DFT results

* a-InZnO (In:Zn = 1:1), In atom (neighbours O at 2.15, 2.19, 2.21, 2.22, 2.36 and 2.40 Å; nearest metal In at 3.22 Å; 3.24 Å from the defect) at interstitial H (charge 0; as H on metal; nearest metals Zn at 1.7 Å, Zn at 1.9 Å, Zn at 2.5 Å, Zn at 3.1 Å and Zn at 3.1 Å): LAK on r2SCAN geometries (remark: a learned potential made the glass; the structure isn't a minimum in HSE06; the isotropic part lacks core polarization; this form is never the stable one in HSE06) ¹¹⁵In isotropic hyperfine coupling constant -26.7 MHz, principal ¹¹⁵In hyperfine coupling constant of least magnitude -25.9 MHz, principal value of A(¹¹⁵In) with the second-largest magnitude -26.6 MHz, A_max(¹¹⁵In) (hyperfine principal value of largest magnitude) -27.6 MHz
* a-InGaZnO (In:Ga:Zn = 2:3:1), In atom (neighbours O at 2.05, 2.09, 2.13, 2.18 and 2.39 Å; nearest metal Ga at 3.14 Å; 2.39 Å from the defect) at an O vacancy (charge +1; the missing O was bonded to 2 In, 1 Ga and 1 Zn; nearest metals In at 1.9 Å, Zn at 2.2 Å, In at 2.4 Å, Ga at 2.6 Å and Ga at 3.7 Å): HSE06 on r2SCAN geometries (remark: not checked against measurements; a learned potential made the glass; it may ionize in a larger cell; this method's Ga and In couplings were 30 to 70% too small in two measured radicals; the isotropic part lacks core polarization; this form is never the stable one in HSE06) ¹¹⁵In isotropic hyperfine coupling constant 87.0 MHz, principal ¹¹⁵In hyperfine coupling constant of least magnitude 85.0 MHz, principal value of A(¹¹⁵In) with the second-largest magnitude 85.0 MHz, A_max(¹¹⁵In) (hyperfine principal value of largest magnitude) 90.0 MHz
* amorphous In-Ga-Zn oxide (In:Ga:Zn = 2:1:1), In atom (neighbours O at 2.11, 2.15, 2.16, 2.18, 2.23 and 2.33 Å; nearest metal In at 3.07 Å; 3.88 Å from the defect) at an O vacancy (charge +1; the missing O was bonded to 2 In and 2 Zn; nearest metals In at 2.1 Å, Zn at 2.2 Å, In at 2.3 Å, Zn at 2.5 Å and Zn at 3.5 Å): r2SCAN meta-GGA (remark: not checked against measurements; a learned potential made the glass; it may ionize in a larger cell; this method's Ga and In couplings were 30 to 70% too small in two measured radicals; the isotropic part lacks core polarization; this form is never the stable one in HSE06) ¹¹⁵In isotropic hyperfine coupling constant 72.1 MHz, principal ¹¹⁵In hyperfine coupling constant of least magnitude 71.8 MHz, principal value of A(¹¹⁵In) with the second-largest magnitude 72.0 MHz, A_max(¹¹⁵In) (hyperfine principal value of largest magnitude) 72.5 MHz
* a-InGaZnO (In:Ga:Zn = 4:2:3), In atom (neighbours O at 2.08, 2.10, 2.12, 2.13 and 2.22 Å; nearest metal Zn at 2.97 Å; 4.73 Å from the defect) at an O vacancy (charge +1; the missing O was bonded to 3 In; nearest metals In at 2.1 Å, In at 2.1 Å, In at 2.5 Å, Zn at 2.9 Å and In at 3.3 Å): LAK on r2SCAN geometries (remark: not checked against measurements; a learned potential made the glass; it may ionize in a larger cell; the isotropic part lacks core polarization; this form is never the stable one in HSE06) ¹¹⁵In isotropic hyperfine coupling constant 108 MHz, principal ¹¹⁵In hyperfine coupling constant of least magnitude 105 MHz, principal value of A(¹¹⁵In) with the second-largest magnitude 105 MHz, A_max(¹¹⁵In) (hyperfine principal value of largest magnitude) 114 MHz